Computed values

According to phonons alone in r2SCAN, at 300 K, β1-Cu3Al [Fm-3m] has an electron MFP at 300 K (r²SCAN, incl. SOC correction if any) of 16.7 nm and a phonon-limited electrical resistivity at 300 K of 4.42 μΩ-cm.